DFT results

Calculations on InGaTe5 (I-4) with WC (remark: doubtful: it includes the strain energy of another functional's geometry) yield a ΔE$_{mix}$ vs. I4/m Ga$_2$Te$_5$ and I4/m In$_2$Te$_5$ of 4.657 meV/atom.